{"formula": "Si-N bond breaking by acid hydrolysis (H3O⁺, aqueous) in the SiF3-NHCH3 cluster model of SiCN", "case": "microsolvated by 3 extra waters, 1 mol/L etchant, associative route", "xc": "r²SCAN-D4/SMD//B3LYP-D4", "remark": "this method missed its lab check; probably too high, as the hydronium must stay beside the bond; ωB97M-V's Si-N barriers are far below those from measured etch rates", "Gibbs energy of activation at 25 °C taken as the largest increase from the reactants or any preceding minimum on or off the reaction path [kJ/mol]": 62.2, "base-10 logarithm of the per-bond Eyring rate in s⁻¹ at 25 °C and an etchant concentration of 1 mol L⁻¹": 1.9}